Simulation summary

Within HSE06, boron-site carbon adjacent to boron-site silicon in cubic BN (space group F-43m) (charge +1, spin 1/2, about Cs symmetry, nucleus: B with 4 N at 1.54 to 1.60 Å, 2.59 Å from the atom with the most spin, mean of 2 alike) (remark: this charge is never the stable one; in a test radical the isotropic part was over 25% off the all-electron value) is found to have an isotropic hyperfine parameter a for ¹¹B of 5.02 MHz and a b(¹¹B) (A∥ = a + 2b) of 1.26 MHz.